DFT results

Within r2SCAN, Th4AsP3Te4 (I-42m, no. 121) (remark: doubtful: the cell and its end members may not have kept one structure) is found to have a mixing energy relative to ThAsTe and ThPTe in the P4/nmm structure of 2.228 meV/atom.

Th4As3PTe4 (I-42m, no. 121) was studied in r2SCAN (remark: doubtful: the cell and its end members may not have kept one structure), where its mixing energy relative to ThAsTe and ThPTe in the P4/nmm structure equals 2.470 meV/atom.